{"formula": "Rh4SnAs", "sg": "R-3m", "xc": "DFT (LDA)", "remark": "doubtful: it includes the strain energy of another functional's geometry", "formation energy from the elements [eV per atom]": -0.25}